[DFT (r2SCAN)] SrCaMn2O6 (P21/m): mean atomic volume = 10.6 Å³ per atom
[r2SCAN+rVV10] Pbcn Mo2C(010) on F-43m BN(110) (remark: this method failed a lab check: work of separation): work per unit area to separate the interface into two free surfaces = 2.39 J/m^2
[DFT (r2SCAN)] spinel GeN4Sn2: mean atomic volume = 12.0 Å³ per atom
[r2SCAN+rVV10 with HSE06 band edges] Ge(100)/RuS2(100) heterojunction: valence band step from the substrate to the film = 1.19 eV, conduction band step from the substrate to the film = 0.112 eV
[r2SCAN+rVV10 with HSE06 band edges] P6422 TaSi2(0001) on Fm-3m CaO(100) (remark: this method failed a lab check: a barrier's change between two metals on one substrate): n-type SBH = 1.43 eV, p-type SBH = 3.88 eV
[r2SCAN+rVV10] TeO2/TiNBr bilayer: interface binding energy = 12.4 meV/Å², d_interlayer = 3.10 Å, interface dipole = 0.00114 eV
[r2SCAN+rVV10 with HSE06 band edges] BeO(10-10)/BaMg2As2(0001) heterojunction: valence band step from the substrate to the film = -4.26 eV, conduction band step from the substrate to the film = 3.76 eV
[r2SCAN+rVV10] Fe(110)/AlSb(110) interface: shortest distance across the interface = 2.41 Å, interface dipole = 0.527 eV
[r2SCAN+rVV10] P-3m1 Sc2C(0001) on Fm-3m CaS(100): shortest distance across the interface = 2.78 Å, interface dipole = 2.07 eV
[r2SCAN+rVV10 with HSE06 band edges] hexagonal MoS2(0001)/SnSe(100) (Pnma) heterojunction: valence band step from the substrate to the film = -0.741 eV, conduction band step from the substrate to the film = -0.277 eV
[r2SCAN+rVV10] Pd(111)/K2Te(111) interface: shortest distance across the interface = 2.56 Å, interface dipole = 3.70 eV
[r2SCAN+rVV10 with HSE06 band edges] KF(100)/MgBr2(0001) heterojunction: valence band step from the substrate to the film = 0.104 eV, conduction band step from the substrate to the film = 3.04 eV